{"compound": "BaSr2CaTe4", "space_group": "Cmmm", "method": "SevenNet-0 (machine-learned potential)", "bulk elastic modulus [GPa]": 28}
{"compound": "GaAl4N5", "space_group": "R3m, No. 160", "method": "PBEsol", "bulk elastic modulus [GPa]": 198}
{"compound": "FrNa2AsTe4", "space_group": "I-42m, No. 121", "method": "PET-MAD-S 1.6 (machine-learned potential)", "bulk elastic modulus [GPa]": 17}
{"compound": "InAl3P3Sb", "space_group": "P3m1, No. 156", "method": "rVV10", "bulk elastic modulus [GPa]": 64}
{"compound": "RbH2SeI", "space_group": "Pmma, No. 51", "method": "PBEsol", "bulk elastic modulus [GPa]": 7}
{"compound": "Sr5Se4Te", "space_group": "I4/m, No. 87", "method": "PET-OMat-S+D3(BJ) (machine-learned potential)", "bulk elastic modulus [GPa]": 41}
{"compound": "SrGaAlSe4", "space_group": "P4/nbm", "method": "PBEsol", "bulk elastic modulus [GPa]": 34}
{"compound": "HgBiP", "space_group": "R3m, No. 160", "method": "r2SCAN", "remark": "doubtful: it relaxed to a cell whose proportions differ from the given one's by over 8%", "bulk elastic modulus [GPa]": 19}
{"compound": "KO3At", "space_group": "R3c, No. 161", "method": "PBEsol", "bulk elastic modulus [GPa]": 49}
{"compound": "Zn2Pd3PtSi4", "space_group": "C2, No. 5", "method": "PBEsol", "bulk elastic modulus [GPa]": 140}
{"compound": "BaSrCa2Zn", "space_group": "P4/mmm, No. 123", "method": "PBEsol", "bulk elastic modulus [GPa]": 18}
{"compound": "CuTi2Sb2P", "space_group": "Cm, No. 8", "method": "PBEsol", "bulk elastic modulus [GPa]": 115}